Simulation summary

| Formula | Space group | Theory | Result |
|---|---|---|---|
| La2Pd2Ga | Immm | r2SCAN | R at λ = 450 nm 42 %; R at λ = 550 nm 55 %; R at λ = 633 nm 57 %; R at λ = 650 nm 57 % |
| Ca8PdAu2 | C2/m | r2SCAN | average Bader volume of Ca 19.3 Å3; average Bader volume of Pd 62.1 Å3; average Bader volume of Au 57.9 Å3 |
| LiOsO3 | R-3c | r2SCAN shifted to the HSE06 gap | long-wavelength index of refraction 3.40; ε_inf 11.5; index of refraction at 589 nm 5.99; optical birefringence (λ → ∞) 0.163; birefringence at a wavelength of 589 nm 0.748; optical absorption edge at 1 μm⁻¹ (direct transitions only) 2.00 eV |
| Mg4RhPd2Au | R-3m | r2SCAN | mean net atomic charge of Mg from Bader analysis 1.59 e; mean net atomic charge of Rh from Bader analysis -1.80 e; mean net atomic charge of Pd from Bader analysis -1.41 e; mean net atomic charge of Au from Bader analysis -1.75 e |
| Rb5SiO4(OH) | C2/m | r2SCAN | formation enthalpy -2.0 eV/atom |
| La2CdIrO6 | P21/c | r2SCAN | V/N 14 Å^3/atom |
| Ca4In3Ge4 | C2/m | r2SCAN | V/N 24 Å^3/atom |
| Ba2YTaS6 | Fm-3m | r2SCAN+rVV10 | electric field gradient V_zz at Ba 0.00 ×10²¹ V/m²; electric field gradient V_zz at Y 0.00 ×10²¹ V/m²; electric field gradient V_zz at Ta 0.00 ×10²¹ V/m²; electric field gradient V_zz at S 0.82 ×10²¹ V/m²; asymmetry parameter of the electric field gradient at S 0.00; abs(C_Q) for S 1.37 MHz |